DFT results

* C3Ge2Si4Sn(100) (I-4m2, tetragonal), 6.9 Å thick: GGA-PBEsol work function 4.60 eV